Within DFT (PBEsol), diffusion of the pair of substitutional S and a vacancy on Co sites along the coincidence interface of Si-terminated CoSi2(111) with β-Si3N4(0001) (surface cell ratio 4:1, misorientation 0°, ε1 = -1.2% and ε2 = -1.2% in Si3N4) (remark: the same calculation in r2SCAN missed its lab check; an idealized interface; may depend on the cell's width; depends on the coverage, as the cell is narrow) is found to have an E_seg relative to the same defect in bulk CoSi2 (negative = bound) of -0.70 eV.